Calculated properties

Formula & Symmetry & Functional & Remark & Formation energy [eV per atom] \\
\hline
Y6CSe3S2 & C2/m & BEEF-vdW & doubtful: it includes the strain energy of another functional's geometry & -1.73 \\
PtNiCu2Al6 & Cm & HSE06 & doubtful: it includes the strain energy of another functional's geometry & -0.58 \\